compound, space group, case, functional, remark, result
pristine tungsten (110) substrate, -, "C atom (bonded to H and 2 C, and to 3 W of the surface) of intact adsorbed Pt(MeCp)Me3, adsorbed at an areal density of 0.88/nm²", RPBE ΔSCF on r²SCAN+rVV10 geometries, "its lab check passed, but had no case like this; partly dissociated, with a bond stretched by over 18%; at best metastable, as a reacted form is lower", "core-level C 1s binding energy (from the Fermi level, calibrated to one measured line) 284.58 eV"
an As dangling bond (backed by three Ga) near the interface of HfO2 on GaAs(110), -, "1.2 Å into the GaAs from interface 2, the lower (110) face of GaAs against HfO2, total charge 0, reaction: As• + NH3 → As-NH2 + H", r²SCAN+rVV10 + transition-state theory with a kT/h prefactor, "one path at one site in one model; the released atom ends up bonded, not free; more than one step, with one saddle converged; not checked against measurements", log10 of the zero-point-corrected forward rate per second (at 125 °C) -13.7; log10 of the zero-point-corrected forward rate per second (at 400 °C) -2.6
InP (indium(III) phosphide), -, "P_In–P_In pair, ground-state structure at each charge state q", DD-r²SCAN, -, transition level above valence band (0/-2) 1.29 eV; pressure coefficient of the transition level's height above the valence band (0/-2) 41 meV/GPa; pressure coefficient of the transition level's depth below the conduction band (0/-2) 47 meV/GPa
α-cristobalite SiO2(101) with 4.9 single silanols per nm², -, "reaction O-Sb(NMe2)2* + H2O + H2O → O-Sb(NMe2)(OH)* + HNMe2 + H2O (co-reactant's ligand exchange; following O-H* + Sb(NMe2)3 → O-Sb(NMe2)2* + HNMe2; the grafted Sb is bonded to one O of the surface), 1.63 nm² cell", transition-state theory on r²SCAN+rVV10, this method missed its lab check on barriers; the products lie above the transition state, "log10 of the rate constant of crossing the barrier in s⁻¹ (from the adsorbed state, 100 °C) 7.8; log10 of the rate constant of crossing the barrier in s⁻¹ (from the adsorbed state, 200 °C) 8.6; log10 of the rate constant of crossing the barrier in s⁻¹ (from the adsorbed state, 300 °C) 9.1; log10 of the rate constant of crossing the barrier in s⁻¹ (from the adsorbed state, 400 °C) 9.4"
amorphous Ga-Zn-O with Ga:Zn = 5:1, -, "O atom (bonded to 3 Ga and 1 Zn at 1.92 to 2.25 Å), defect-free quenched configuration #4", r²SCAN with semicore states, such values missed their lab check; a learned potential made the glass, quadrupole coupling C_Q of ¹⁷O -2.63 MHz
Si vacancy near the nitrided SiO₂/4H-SiC interfaces on both polar faces, -, "0.6 Å into the 4H-SiC from interface 1, the Si face, (0001), of 4H-SiC against nitrided SiO2, at a site bonded to 3 C + 1 N", TASK, one site in one model; a metastable level in HSE06; a broken-symmetry spin state; the same calculation in HSE06 missed its lab check, transition level above valence band of 4H-SiC (-1/-2) 1.60 eV
pristine tantalum (110) substrate, -, "surface Ta atom (bonded to 10 Ta, and to B of the adsorbate; level with the adsorbate-free surface's top heavy atom; Ta-Ta 2.80 to 3.33 Å, Ta-adsorbate B 2.72 Å) beside reacted BCl3 (split into BCl (on Ta) and 2 × Cl (on Ta)), adsorbed at an areal density of 0.81/nm²", r²SCAN on r²SCAN+rVV10 geometries, other products may be lower, "Bader charge of Ta (ground state) 0.11 e; Bader charge of Ta (with the core hole, counting its charge) -0.61 e"
amorphous In-Ga-Zn oxide (In:Ga:Zn = 2:3:1), -, "O atom (bonded to 3 Ga; 2.45 Å from the defect) at an O vacancy (charge 0; the missing O was bonded to 2 Ga and 1 Zn; nearest metals Ga at 0.9 Å, Ga at 2.0 Å, Zn at 2.2 Å, Zn at 2.9 Å and Ga at 3.2 Å)", HSE06 on r²SCAN geometries, such values missed their lab check; a learned potential made the glass; includes a lasting rearrangement of the glass, quadrupole coupling C_Q of ¹⁷O 5.52 MHz
Ru(CO)₂* fragmentation step giving Ru(CO)* + CO* on an Ru(0001) slab, -, -, harmonic transition-state theory on RPBE//rev-vdW-DF2, a ligand is bound by another atom than usual, log10 of the forward rate constant in s⁻¹ (200 °C) 12.1; log10 of the forward rate constant in s⁻¹ (300 °C) 12.4; log10 of the forward rate constant in s⁻¹ (400 °C) 12.6
Ag, Fm-3m, "Sb migration by the vacancy mechanism, on Ag's site, paired with a vacancy of Ag", PBEsol on r²SCAN geometries, not checked against measurements, migration barrier (in all three dimensions) 0.75 eV; top of the highest hop in which the guest moves (above the lowest guest-vacancy pair) 0.59 eV; solute-vacancy binding energy (positive if they attract) 0.14 eV
the reaction SiH3Cl* → SiH3* + Cl* on Si-terminated Mo3Si(110) precovered with 3.7 PF3 per nm², -, 1.35 nm² cell, RPBE//rev-vdW-DF2, "the layer rearranges into a higher form than its reference, and a lower one may exist", "reverse activation barrier from the separately adsorbed products 0.50 eV; energy of the transition state relative to the gas-phase reactant 0.74 eV; energy of the transition state less that on the clean surface, both relative to the gas 1.35 eV"
the gas-phase dissociative electron attachment e⁻ + Co(vtms)(CO)2(NO) → Co(CO)2(NO)⁻ + SiMe3(vinyl), -, vtms: vinyltrimethylsilane, B2GP-PLYP-D3(BJ)//ωB97X-D3(BJ), not checked against measurements, thermochemical threshold energy at 0 K -0.30 eV